Ba₃Ge₂ (P4₃2₁2) was studied in DFT (PBEsol), where its a equals 6.247 Å, its unit-cell edge length c equals 17.03 Å, its ρ equals 5.569 g/cm^3, its mean NN distance equals 3.058 Å and its min. internuclear distance equals 2.595 Å.